Cu$_{4}$MgSn (C2/m), on the lattice of Cu4ZnSn by PBEsol => mean density of states in a window of roughly ±0.2 eV centred on E$_{F}$ 0.248 states/eV per atom
CuZrP2 (P4/nmm), at 1.5 GPa by WC => mean density of states in a window of roughly ±0.2 eV centred on E$_{F}$ 0.330 states/eV per atom
Cd2Ge3 (C2/m) by r2SCAN => mean density of states in a window of roughly ±0.2 eV centred on E$_{F}$ 0.449 states/eV per atom
Nb$_{5}$CuAl$_{4}$ (P4/mmm) by PBEsol => mean density of states in a window of roughly ±0.2 eV centred on E$_{F}$ 0.595 states/eV per atom
Sn₂ReS₃Se₃ (Cm) by optB86b-vdW => mean density of states in a window of roughly ±0.2 eV centred on E$_{F}$ 0.251 states/eV per atom
MnV$_{2}$B$_{4}$ (Immm) by r2SCAN+rVV10 => mean density of states in a window of roughly ±0.2 eV centred on E$_{F}$ 0.366 states/eV per atom, spin polarisation of the electronic states near the Fermi level 1.44 %, maximum local spin moment 2.436 μB
Ta$_{4}$Os (I4/m) by r2SCAN+rVV10 => mean density of states in a window of roughly ±0.2 eV centred on E$_{F}$ 0.546 states/eV per atom
Nb$_{2}$Cr$_{3}$Ru (R-3m) by HSE06 => mean density of states in a window of roughly ±0.2 eV centred on E$_{F}$ 0.729 states/eV per atom